DFT results

[PBEsol on HSE06 geometries] o-hafnium dioxide (No. 29), silicon atom occupying a hafnium lattice site complexed with a carbon atom occupying an oxygen lattice site (SiHf–CO), charge -1, spin 1/2, on the O site with 4 Hf at a mean 2.18 Å, about C1 symmetry, nucleus: O with 1 Si at 1.69 Å and 2 Hf at 2.07 to 2.24 Å, 2.64 Å from the atom with the most spin (remark: this charge is never the stable one; the electron may be partly the host's own): a_iso(¹⁷O) = -10.5 MHz, anisotropic ¹⁷O hyperfine coupling constant b (A∥ = a + 2b) = -5.66 MHz, ¹⁷O NQCC = 3.02 MHz, local spin population from Voronoi analysis = 0.037 electrons